{"formula": "Ho4SeS2", "sg": "R-3m", "xc": "Meep, on r2SCAN", "extinction ratio of the wire grid at 365 nm [dB]": 8.5, "365 nm transmittance as a wire-grid polarizer [%]": 64}
{"formula": "BiZr", "sg": "Cmcm", "case": "gap: HSE06, wavelength: 365, period: 100, width: 30, height: 150", "xc": "Meep, on r2SCAN", "extinction ratio of the wire grid at 365 nm [dB]": 37.6, "365 nm transmittance as a wire-grid polarizer [%]": 63}
{"formula": "α-Cu3V2O8", "sg": "P-1", "xc": "Meep, on r2SCAN+U with the gap of HSE06", "extinction ratio of the wire grid at 365 nm [dB]": 1.3, "365 nm transmittance as a wire-grid polarizer [%]": 94}
{"formula": "TiSc3N4", "sg": "Cmmm", "xc": "Meep, on r2SCAN", "extinction ratio of the wire grid at 365 nm [dB]": 16.1, "365 nm transmittance as a wire-grid polarizer [%]": 73}
{"formula": "Ni9O10", "sg": "P-1", "xc": "Meep, on r2SCAN with the gap of HSE06", "extinction ratio of the wire grid at 365 nm [dB]": 9.9, "365 nm transmittance as a wire-grid polarizer [%]": 81}
{"formula": "InCa2Ge2", "sg": "P4/mbm", "case": "gap: HSE06, wavelength: 365, period: 100, width: 30, height: 150", "xc": "Meep, on PBEsol", "extinction ratio of the wire grid at 365 nm [dB]": 27.6, "365 nm transmittance as a wire-grid polarizer [%]": 67}
{"formula": "CrP2Se6", "sg": "R3", "xc": "Meep, on r2SCAN", "extinction ratio of the wire grid at 365 nm [dB]": 19.5, "365 nm transmittance as a wire-grid polarizer [%]": 71}
{"formula": "RuZnLaSrO6", "sg": "P2_1", "xc": "Meep, on r2SCAN with the gap of HSE06", "extinction ratio of the wire grid at 365 nm [dB]": 5.5, "365 nm transmittance as a wire-grid polarizer [%]": 86}
{"formula": "Fe2HoGe2", "sg": "I4/mmm", "xc": "Meep, on r2SCAN", "extinction ratio of the wire grid at 365 nm [dB]": 23.9, "365 nm transmittance as a wire-grid polarizer [%]": 66}
{"formula": "Ta3ScN4", "sg": "Pm-3m", "xc": "Meep, on r2SCAN", "extinction ratio of the wire grid at 365 nm [dB]": 7.1, "365 nm transmittance as a wire-grid polarizer [%]": 49}
{"formula": "ZrSc8N6", "sg": "R-3", "case": "gap: HSE06, wavelength: 365, period: 100, width: 30, height: 150", "xc": "an index that was given by hand", "remark": "with an index that was given by hand", "extinction ratio of the wire grid at 365 nm [dB]": 8.1, "365 nm transmittance as a wire-grid polarizer [%]": 82, "thin-film refractive index (n) at λ = 365 nm": 2.88, "k (film, λ = 365 nm)": 0.55}
{"formula": "Ga5Ir2Sc5", "sg": "Immm", "xc": "Meep, on r2SCAN", "extinction ratio of the wire grid at 365 nm [dB]": 30.8, "365 nm transmittance as a wire-grid polarizer [%]": 65}